DFT results

crystal & space group & system & method & remark & result & experimental value \\
\hline
YInMn2O7 & Imma & - & PBEsol & - & net magnetic moment μ 0.5 μB per atom & - \\
ordered Cs2AuAs0.5P0.5 & Amm2, no. 38 & - & GLLB-SC & - & electron band mass 0.49 mₑ & - \\
Sr2Pd4As3Sb & P-4m2 & - & PBEsol & - & DOS within ~0.2 eV of EF 0.500 states/eV per atom & - \\
famatinite-type In0.75Ga0.25As & - & uniaxial strain ∥ [001]: +1.5% & BEEF-vdW & - & energy relative to the unstrained structure 0.962 meV/atom; axial stress under uniaxial loading (tensile positive) 0.740 GPa & - \\
ordered CdS0.2Se0.6Te0.2 & R3m, no. 160 & - & PBEsol & - & volume per atom 23 A^3/atom & - \\
Cu15 Pt1 & P-6m2, no. 187 & - & EAM (force field) & - & volume per atom 12 A^3/atom & - \\
C12H8N2Te4 & P-1, no. 2 & P = 0.5 GPa & r²SCAN+D3(BJ) & - & length of lattice vector a 3.427 angstrom; unit cell dimension b 9.067 angstrom; c 10.75 angstrom; calculated density 3.514 g/cm³; average nearest-neighbor distance 1.346 angstrom; shortest Te–neighbor distance in the first coordination shell 1.713 angstrom & - \\
Ag3 Nb1 Se1 Te3 & R3m, no. 160 & - & PBEsol & - & calculated density 6.026 g/cm³; average nearest-neighbor distance 2.598 angstrom; length of lattice vector a 8.672 angstrom; c 11.15 angstrom; ⟨d⟩ from the Ag site to its 6 NNs 2.828 angstrom & - \\
Sr2Pb4O4BrCl3 & P1 & -3% biaxial strain in the (001) plane, other dimensions held & rev-vdW-DF2 & - & hole effective mass (harmonic mean over directions) 2.171 mₑ; energy relative to the unstrained structure 10.64 meV/atom; average of the two in-plane principal stresses (tension taken as positive) -2.304 GPa & - \\
B1 Ca1 Pd3 & Pm-3m, no. 221 & - & PET-OMat-S (machine-learned potential) & - & enthalpy of formation -0.6 eV/atom & - \\
Al3 Au1 Co1 Hf3 Pd1 & P-6, no. 174 & - & PET-OMat-S (machine-learned potential) & - & polycrystalline shear modulus in the Voigt-Reuss-Hill approximation 54.62 GPa; E_VRH 144.2 GPa; elastic stiffness c11 210.9 GPa; elastic stiffness c12 78.58 GPa; elastic stiffness c13 119.5 GPa; elastic stiffness c33 147.8 GPa & - \\
Au3 In4 Sn1 & P4mm, no. 99 & - & r2SCAN & doubtful & DOS within ~0.2 eV of EF 0.358 states/eV per atom & - \\
ordered In4Al0.5Ga0.5P3Bi2 & C2, no. 5 & at the lattice parameters of In8AlGaP6Sb4 & r2SCAN & - & average nearest-neighbor distance 2.597 angstrom; ⟨d⟩ from the Bi site to its 4 NNs 2.780 angstrom & - \\
Si1 Te1 Zr1 & - & 2D form, uniaxial strain of +2% parallel to the shortest primitive vector & CHGNet 0.3.0 (machine-learned potential) & - & minimum optical phonon frequency ω_min at the Γ point (imaginary modes negative) 36.90 cm^-1 & - \\
Ge1 Mg1 P2 & I-42d, no. 122 & +1% biaxial strain parallel to (001) & SCAN & - & calculated minimum direct energy gap 1.623 eV & unstrained Ge1 Mg1 P2 (sphalerite, F-43m): band gap = 2.0 eV \\
Hg3 Mg3 Se5 Te1 & P3m1, no. 156 & at the lattice parameters of Cd3Hg3Se5Te & r2SCAN & - & elastic stiffness c44 13.72 GPa; Voigt-Reuss-Hill Poisson ratio ν_VRH 0.323; polycrystalline longitudinal sound velocity 3.293 km s⁻¹; isotropic aggregate VS 1.684 km s⁻¹; elastic Debye temperature θD 180.2 K & - \\
Fe1 Ga3 Ir4 La2 & P-4m2, no. 115 & - & r2SCAN & not the ground state & isotropic aggregate VS 1.833 km s⁻¹; elastic Debye temperature θD 231.7 K & - \\
Cl6 In1 Mg1 V1 & P312, no. 149 & - & r2SCAN & - & length of lattice vector a 6.379 angstrom; c 6.524 angstrom; calculated density 2.909 g/cm³; average nearest-neighbor distance 2.485 angstrom & - \\
Lu3FeO6 & Cmc21 & - & PBEsol & - & net magnetic moment μ 0.5 μB per atom & - \\
NbVMo4 & P21/m & +2.4% biaxial strain in the (001) plane & HSE06 & - & DOS within ~0.4 eV of EF 0.462 states/eV per atom; average of the two in-plane principal stresses (tension taken as positive) 9.011 GPa & - \\
C5H4Br2OS2 & C2/c, no. 15 & P = 4 GPa & HLE16 & - & hole effective mass (harmonic mean over directions) 1.039 mₑ & - \\
Nb4O5 & P42/nmc & -2.4% biaxial strain in the (110) plane & PBEsol & - & DOS within ~0.4 eV of EF 0.279 states/eV per atom; energy relative to the unstrained structure 19.96 meV/atom; average of the two in-plane principal stresses (tension taken as positive) -11.43 GPa & - \\
ordered Ga0.25Al0.75P0.25Sb0.75 & R3m, no. 160 & - & PET-OMAD-S (machine-learned potential) & - & polycrystalline shear modulus in the Voigt-Reuss-Hill approximation 27.81 GPa; E_VRH 71.27 GPa; elastic stiffness c11 94.21 GPa; elastic stiffness c12 35.17 GPa; elastic stiffness c13 30.43 GPa; elastic stiffness c33 109.4 GPa & - \\
In5GaAl2Sb8 & Cm & - & PET-OMat-S (machine-learned potential) & doubtful: it relaxed to a cell whose proportions differ from the given one's by over 8% & enthalpy of formation 0.0 eV/atom & - \\